Calculated properties

TaNb$_2$CN$_2$ (space group No. 187) | MACE-MPA-0 (machine-learned potential) | bulk modulus 327 GPa
Li$_3$NbO$_8$ (space group No. 121) | PBEsol | bulk modulus 56 GPa